Calculated properties

Calculations on one Al atom on free-standing monolayer 1H-MoS2 with two neighbouring S vacancies in the upper face with RPBE on r²SCAN+rVV10 geometries (remark: not checked against measurements) yield an Eb(top→bottom) through the sheet, referenced to the landing site of 2.85 eV and a bottom-to-top penetration barrier (Eb) from the as-landed adsorbed state of 2.65 eV. With HSE06+rVV10 on r²SCAN+rVV10 geometries, we obtain for lone Pb atom on a one-layer-thick, defect-free h-BN membrane without a substrate (remark: not checked against measurements; assumes that the spin changes freely) an Eb for penetration through the sheet, from the landing site of 10.95 eV. Calculations on a single Ag atom on freestanding graphene with a four-atom vacancy (one C atom and its three neighbours missing) with r²SCAN+rVV10 (remark: not checked against measurements; leaving the opening costs more) yield an Eb for penetration through the sheet, from the landing site of 0.06 eV and a trans-sheet penetration energy barrier measured from the deepest adsorption or binding site of 0.08 eV. With r²SCAN+rVV10, we obtain for lone tantalum atom on a free-standing one-layer 1T-HfSe2 membrane with two Se vacancies, one in each face and as near each other as possible (remark: not checked against measurements; the empty opening is metastable) an Eb for penetration through the sheet, from the landing site of 1.31 eV. Calculations on single Li atom on free-standing ML 1H-MoSe2 with one empty Se column with HSE06+rVV10 on r²SCAN+rVV10 geometries (remark: not checked against measurements) yield an Eb for penetration through the sheet, from the landing site of 3.49 eV. With HSE06+rVV10 on r²SCAN+rVV10 geometries, we obtain for single In atom on suspended h-BN monolayer with a tetravacancy centred on one N whose 6 edge atoms are each terminated by one H (remark: not checked against measurements) an Eb for penetration through the sheet, from the landing site of 1.72 eV. Calculations on one Li atom on free-standing pristine monolayer 1T-HfS2 with HSE06+rVV10 on r²SCAN+rVV10 geometries (remark: not checked against measurements; may not be converged) yield an Eb for penetration through the sheet, from the landing site of 3.96 eV. Calculations on Fe on free-standing 1L h-BN with a single-ring hexavacancy with r²SCAN+rVV10 (remark: not checked against measurements; the atom falls into the opening, which then holds it; leaving the opening costs more) yield an Eb for penetration through the sheet, from the landing site of 0.00 eV. With r²SCAN+rVV10, we obtain for Ir (single atom) / free-standing pristine 1L 1T-TiS2 (remark: not checked against measurements) an Eb for penetration through the sheet, from the landing site of 1.34 eV and a trans-sheet penetration energy barrier measured from the deepest adsorption or binding site of 1.44 eV. Calculations on single Cr atom on Te-deficient freestanding monolayer 1H-MoTe2, one Te atom removed from the top surface with rev-vdW-DF2 on r²SCAN+rVV10 geometries (remark: not checked against measurements; from below, a trap on the path costs more to leave) yield an Eb(top→bottom) through the sheet, referenced to the landing site of 2.65 eV and a bottom-to-top penetration barrier (Eb) from the as-landed adsorbed state of 0.80 eV. Calculations on one Ca atom on free-standing graphene with a single C vacancy whose 3 rim atoms are replaced by N with HSE06+rVV10 on r²SCAN+rVV10 geometries (remark: not checked against measurements) yield an Eb for penetration through the sheet, from the landing site of 5.71 eV. With RPBE on r²SCAN+rVV10 geometries, we obtain for one Hf atom on free-standing monolayer 1H-MoS2 with two neighbouring empty S columns (remark: not checked against measurements; a trap on the path costs more to leave; leaving the opening costs more) an Eb for penetration through the sheet, from the landing site of 2.54 eV.